PbCdOCl2 (P21/c), at 300 K / r2SCAN / lattice thermal conductivity along the a axis within a single 100 nm grain 0.63 W/m-K / grain-interior phonon thermal conductivity parallel to b at 100 nm grain size 0.51 W/m-K / lattice thermal conductivity along the c axis within a single 100 nm grain 1.1 W/m-K
La3MoN5 (I4/mcm, no. 140), free carriers (electrons) / r2SCAN + SOC (remark: The undoped crystal's own electrons and holes change the coefficient by 10 μV/K or more up to 10¹⁹ per cm³ at 900 K, and the second set's often at heavier doping and lower temperature too. Those values hang on the gap, and on giving electrons and holes the same relaxation time. r2SCAN usually makes a gap too narrow. HSE06 gives these bands a gap of 1.48 eV) / absolute Seebeck coefficient S(T = 900 K) at doping level N = 1e+18 cm⁻³ -92 μV K⁻¹ / absolute Seebeck coefficient S(T = 900 K) at doping level N = 1e+19 cm⁻³ -518 μV K⁻¹ / absolute Seebeck coefficient S(T = 900 K) at doping level N = 1e+20 cm⁻³ -355 μV K⁻¹ / absolute Seebeck coefficient S(T = 900 K) at doping level N = 1e+21 cm⁻³ -163 μV K⁻¹
BaPdS2 (Cmcm, no. 63) / r2SCAN + SOC (remark: The undoped crystal's own electrons and holes change the coefficient by 10 μV/K or more up to 10¹⁸ per cm³ at 300 K, up to 10¹⁹ at 600 K and up to 10²⁰ at 900 K, and the second set's often at heavier doping and lower temperature too. Those values, of which some even have their sign reversed, hang on the gap, and on giving electrons and holes the same relaxation time. r2SCAN usually makes a gap too narrow. HSE06 gives these bands a gap of 1.19 eV) / S (undoped, τ ∝ 1/DOS, 300 K) -532 μV K⁻¹ / S (undoped, τ ∝ 1/DOS, 600 K) -270 μV K⁻¹ / S (undoped, τ ∝ 1/DOS, 900 K) -177 μV K⁻¹
AsClCo2O4 (P21/m, no. 11), at a temperature of 600 K / r2SCAN+U / median free path of the heat carriers 15 nm / κ-weighted median phonon speed 2.7 km/s / median heat-carrier lifetime 4.4 ps
CaCoSi2O6 (C2/c) / r2SCAN+U / calcium phonon band centre 212 cm-1 / cobalt phonon band centre 212 cm-1 / silicon phonon band centre 584 cm-1 / oxygen phonon band centre 504 cm-1
magnesium metasilicate post-perovskite / r2SCAN / cV(298 K) 0.795 J g⁻¹ K⁻¹
Al4C4Hf (P-3m1, no. 164) / r2SCAN / sum of the elastic compliance constants s11 and s12 at 0 K 2.12 1/TPa / compliance coefficient S13 (0 K) -0.37 1/TPa / compliance coefficient S33 (0 K) 2.71 1/TPa
AgF6Si (P-1, no. 2), at a temperature of 600 K / r2SCAN / percentage ratio of third-order to harmonic forces under classical thermal sampling 22 / percent of heat-carrying phonon scattering due to four-phonon processes 35 / wave-like tunneling share of κL in percent 25
Mg2NiF6 (P42/mnm), at 300 K / r2SCAN+U / lattice thermal conductivity along the a axis 13 W/m-K / b-axis lattice thermal conductivity 13 W/m-K / κL along c 17 W/m-K
trirutile iron tellurate, O 1s core level / HSE06 / core-level binding energy referenced to the VBM 526.96 eV
CdAl4As4Se (R3m) / r2SCAN + SOC / σa/τ (undoped, 900 K) 9.7e-05 ×10¹⁸ per Ω m s / conductivity-to-relaxation-time ratio (undoped, c direction, 900 K) 4.3e-05 ×10¹⁸ per Ω m s
As2AuK5 (P63/mmc, no. 194), holes / HSE06 + SOC / absolute Seebeck coefficient S(T = 900 K) at doping level N = 1e+18 cm⁻³ -67 μV K⁻¹ / absolute Seebeck coefficient S(T = 900 K) at doping level N = 1e+19 cm⁻³ 579 μV K⁻¹ / absolute Seebeck coefficient S(T = 900 K) at doping level N = 1e+20 cm⁻³ 404 μV K⁻¹ / absolute Seebeck coefficient S(T = 900 K) at doping level N = 1e+21 cm⁻³ 201 μV K⁻¹
Ge4TeSe3 (R3m), holes / r2SCAN + SOC (remark: The undoped crystal's own electrons and holes change the coefficient by 10 μV/K or more up to 10¹⁸ per cm³ at 300 K, up to 10¹⁹ at 600 K and up to 10²⁰ at 900 K, and the second set's often at heavier doping and lower temperature too. Those values hang on the gap, and on giving electrons and holes the same relaxation time. r2SCAN usually makes a gap too narrow. HSE06 gives these bands a gap of 0.21 eV) / peak τ-scaled power factor σS²/τ at 300 K 13 ×10¹⁰ W/(m K² s) / peak τ-scaled power factor σS²/τ at 600 K 37 ×10¹⁰ W/(m K² s) / peak τ-scaled power factor σS²/τ at 900 K 60 ×10¹⁰ W/(m K² s)
VP4 (C2/c) / r2SCAN / mean αL (1000 K) 9.4 ppm/K
rocksalt barium selenide, at a temperature of 300 K / r2SCAN+rVV10 / phonon frequency below which 50% of the heat is carried for a grain size of 100 nm 67 cm-1 / phonon frequency below which 90% of the heat is carried for a grain size of 100 nm 100 cm-1
ZnSnAs2 (zinc tin arsenide) (P-4m2, no. 115) / HSE06 + SOC / Seebeck coefficient α at 300 K without doping -523 μV K⁻¹ / Seebeck coefficient α at 600 K without doping -293 μV K⁻¹ / Seebeck coefficient α at 900 K without doping -202 μV K⁻¹
BaGd2O4 (Fd-3m, no. 227) / HSE06 / optical permittivity ε_opt 3.55 / optical index n 1.89 / double refraction 0.000 / below-gap reflectance 0.094 / electronic polarizability 14.1 Å³ per formula unit
Pd4Sb4TiZr2 (I-42m, no. 121), at a temperature of 300 K / r2SCAN / median free path of the heat carriers 100 nm / κ-weighted median phonon speed 2.3 km/s / median heat-carrier lifetime 36 ps
O6PtSr4 (R-3c, no. 167), at a temperature of 300 K / r2SCAN / phonon frequency below which 50% of the heat is carried for a grain size of 100 nm 74 cm-1 / phonon frequency below which 90% of the heat is carried for a grain size of 100 nm 181 cm-1
CuGaHg2Se4 (I-42m, no. 121), at a temperature of 300 K / r2SCAN+rVV10 / median free path of the heat carriers 6.4 nm / κ-weighted median phonon speed 1.6 km/s / median heat-carrier lifetime 4.0 ps
Cu3S2Te2V (Cmm2, no. 35) / r2SCAN / maximum phonon frequency 443 cm-1 / highest zone-centre LO frequency 439 cm-1 / average phonon frequency 189 cm-1 / TD derived from the average phonon frequency 363 K / maximum phonon gap width Δω_max 85 cm-1 / E_ZPE 35.2 meV/atom
CaMg2WN4 (Pmn21) / r2SCAN / maximum Pockels coefficient r_max 1.14 pm/V / max. electro-optic FOM (n³r) 11.5 pm/V / largest electro-optic n³r normalised to the permittivity along the field 1.13 pm/V
Al2P4Sr3 (C2/c, no. 15), free carriers (electrons) / HSE06 + SOC / maximum power factor divided by relaxation time at 300 K with a Seebeck coefficient magnitude of at least 100 μV/K 4.1 ×10¹⁰ W/(m K² s)
BaO5Sr2Ti (Immm, no. 71), at a temperature of 300 K / r2SCAN / frequency at 50% cumulative lattice thermal conductivity 80 cm-1 / frequency at 90% cumulative lattice thermal conductivity 320 cm-1
K2PdS2 (Immm, no. 71), at a temperature of 300 K / r2SCAN / lattice thermal conductivity along the a axis within a single 100 nm grain 5.7 W/m-K / grain-interior phonon thermal conductivity parallel to b at 100 nm grain size 1.4 W/m-K / lattice thermal conductivity along the c axis within a single 100 nm grain 1.4 W/m-K
AlF6InMg (P312, no. 149), free carriers (electrons) / HSE06 + SOC / absolute Seebeck coefficient S(T = 900 K) at doping level N = 1e+18 cm⁻³ -726 μV K⁻¹ / absolute Seebeck coefficient S(T = 900 K) at doping level N = 1e+19 cm⁻³ -527 μV K⁻¹ / absolute Seebeck coefficient S(T = 900 K) at doping level N = 1e+20 cm⁻³ -331 μV K⁻¹ / absolute Seebeck coefficient S(T = 900 K) at doping level N = 1e+21 cm⁻³ -147 μV K⁻¹
S4SeTe2Y4 (C2/m, no. 12), free carriers (electrons) / HSE06 + SOC / absolute Seebeck coefficient S(T = 300 K) at doping level N = 1e+18 cm⁻³ -579 μV K⁻¹ / absolute Seebeck coefficient S(T = 300 K) at doping level N = 1e+19 cm⁻³ -386 μV K⁻¹ / absolute Seebeck coefficient S(T = 300 K) at doping level N = 1e+20 cm⁻³ -219 μV K⁻¹ / absolute Seebeck coefficient S(T = 300 K) at doping level N = 1e+21 cm⁻³ -72 μV K⁻¹
LiO6SbSr3 (R-3c, no. 167), holes / HSE06 + SOC / absolute Seebeck coefficient S(T = 600 K) at doping level N = 1e+18 cm⁻³ 777 μV K⁻¹ / absolute Seebeck coefficient S(T = 600 K) at doping level N = 1e+19 cm⁻³ 579 μV K⁻¹ / absolute Seebeck coefficient S(T = 600 K) at doping level N = 1e+20 cm⁻³ 381 μV K⁻¹ / absolute Seebeck coefficient S(T = 600 K) at doping level N = 1e+21 cm⁻³ 190 μV K⁻¹
ErTi2Ga4 (I4/mmm) / r2SCAN / maximum phonon frequency 288 cm-1 / average phonon frequency 161 cm-1 / TD derived from the average phonon frequency 310 K / maximum phonon gap width Δω_max 0 cm-1 / E_ZPE 30.0 meV/atom / cV(298 K) 0.304 J g⁻¹ K⁻¹
O8Ru3Ti (Immm, no. 71), Ti 2p core level, reference: titanium, in space group 194 / r2SCAN / XPS binding energy referenced to EF 455.50 eV / binding energy shift ΔEB 1.70 eV / initial-state term of the binding energy shift ΔEB 1.31 eV / screening contribution to the core-level shift 0.39 eV
C6H8BKN4 (Cmc21, no. 36), free carriers (electrons) / HSE06 + SOC / absolute Seebeck coefficient S(T = 300 K) at doping level N = 1e+18 cm⁻³ -582 μV K⁻¹ / absolute Seebeck coefficient S(T = 300 K) at doping level N = 1e+19 cm⁻³ -384 μV K⁻¹ / absolute Seebeck coefficient S(T = 300 K) at doping level N = 1e+20 cm⁻³ -195 μV K⁻¹ / absolute Seebeck coefficient S(T = 300 K) at doping level N = 1e+21 cm⁻³ -52 μV K⁻¹
CoKO2 (I-42d, no. 122) / r2SCAN+U and HSE06 / maximum squared thickness-shear coupling factor 23.5 % / thin-film piezo coefficient e31f (max.) 2.42 C m⁻² / largest energy harvesting figure of merit e31,f²/ε 19.9 GPa